We ran PBE on Ti4MoCN4 (space group R3m) and found that its density of states within about 0.2 eV of the Fermi level is 0.431 states/eV per atom.